Within DFT-HSE06, Na$_{3}$PoF in Pm$\bar{3}$m, #221 is found to have a computed maximum gap around the Fermi energy of 2.185 eV and a computed E$_{LUMO}$ − E$_{HOMO}$ of 2.185 eV.

As substituting for S (next to 4 Zn) in Cd2Zn3S5 in Cm (1 in 15) was studied in DFT-PBEsol (remark: doubtful), where its computed maximum gap around the Fermi energy equals 1.127 eV.

Within DD-r²SCANH, Ta substituting for Fe in rhombohedral BiFeO3 in R3c (1 in 6) is found to have a computed maximum gap around the Fermi energy of 1.668 eV, a computed E$_{LUMO}$ − E$_{HOMO}$ of 0.159 eV, a total magnetization of the cell of 3 μ_B and a maximum spin magnetic moment on a single atom of 4.001 μ_B.

Within DFT-HSE06, a neutral v$_\text{Si}$ center in HfGe$_{2}$SiO$_{8}$ in Pm, #6 (supercell size: 48 atoms) (remark: doubtful: a hybrid seldom loses a moment, so this one has probably kept a false state from its start) is found to have a computed maximum gap around the Fermi energy of 1.831 eV, a computed E$_{LUMO}$ − E$_{HOMO}$ of 1.601 eV, a total magnetization of the cell of 0.000 μ_B and a maximum spin magnetic moment on a single atom of 0.676 μ_B.